{"formula": "first intermediate in the aqueous cleavage of the Si-N bond of Si(OH)2F-NHSiH3 (a cluster model of silicon nitride) by water", "case": "3 further explicit waters, in pure water, associative path; at this point: adduct", "xc": "B3LYP-D4/C-PCM", "internuclear distance of the scissile Si–N bond to the leaving group [Å]": 1.723}